[DFT (LDA)] rhombohedral Pb6SiSn3 in R3m: DOS near EF (about ±0.2 eV) = 0.234 states/eV per atom
[DFT-HSE06] Sc4PdNi2Cu in R-3m: DOS near EF (about ±0.2 eV) = 0.474 states/eV per atom, modulus of rigidity (Hill average) = 47.70 GPa, E_Hill = 124.7 GPa, single-crystal elastic constant C11 = 168.1 GPa, single-crystal elastic constant C12 = 77.60 GPa, single-crystal elastic constant C13 = 77.67 GPa
[WC] Nb2W2MoC5 in P3m1: DOS near EF (about ±0.2 eV) = 0.436 states/eV per atom
[SOGGA11] YZrCu2In2 in P-6m2: DOS near EF (about ±0.2 eV) = 0.820 states/eV per atom